ReMo3S4Se4 (#156), biaxially strained by +1% in the (0001) plane by GFN1-xTB (tight binding) (remark: doubtful: it relaxed to a cell whose proportions differ from the given one's by over 8%) => volume 19 Å³ per atom
MoZrN2 (#166), at p = 5 GPa by r²SCAN => lattice constant a 3.181 Å, lattice constant c 14.89 Å, density 8.214 g/cm³, mean distance to the nearest neighbour 2.216 Å, shortest distance from N to its first shell of neighbours 2.216 Å, longest distance from N to its first shell of neighbours 2.217 Å